DFT results

| compound | symmetry | system | theory | remark | result |
|---|---|---|---|---|---|
| rhombohedral CdLi2P2Zn | R3m, no. 160 | substitutional bismuth impurity at the cadmium site (BiCd), 25% Bi doping | DFT (PBE) | - | a 4.208 Å; unit-cell parameter c 21.49 Å; ⟨d⟩ from the doped site to its 10 NNs 2.998 Å; change in cell volume per atom 4.386 % |
| trigonal SeTe5Zn6 | P3m1, no. 156 | neutral tellurium vacancy defect (VTe) (site 4 of 5), relative to the pure elements, supercell of 36 atoms | TPSS | doubtful: it includes the strain energy of another functional's geometry | E_f 2.61 eV |